DFT results

Compound  Symmetry  Functional  Formation energy from the elements [eV atom⁻¹]
LiTlInCl6  P312, trigonal  r2SCAN+rVV10  -1.41
Ba4PtGa3  Pmm2, orthorhombic  DFT (r2SCAN)  -0.57
MnPa2Se6  P2_1/c, monoclinic  DFT (r2SCAN)  -1.37
CaIrZn11  C2/m  DFT (r2SCAN)  -0.22
Sr2RhPdGa4  Amm2, orthorhombic  DFT (r2SCAN)  -0.66
AuIr2Te4  Fd-3m, cubic  r2SCAN+rVV10  -0.26
La6CuTe2  P-62m  r2SCAN+rVV10  -0.84
full-Heusler Fe2NbAl  -  DFT (r2SCAN)  -0.22
NaCuNpSe3  Cmcm, orthorhombic  DFT (r2SCAN)  -1.31
Sr2InSbS5  Cmc21  r2SCAN+rVV10  -1.42
Tl2ZrW3O12  R-3m, rhombohedral  DFT (r2SCAN)  -2.33
YZrIr4  F-43m, cubic  DFT (r2SCAN)  -0.79
CrFe2Rh2  C2/c, monoclinic  DFT (r2SCAN)  -0.08
Mg5Al  P-62m, hexagonal  DFT (r2SCAN)  0.02
C11H12F2N4O3  P21  r2SCAN+rVV10  -0.35
K4OsO4  I4/m, tetragonal  DFT (r2SCAN)  -1.47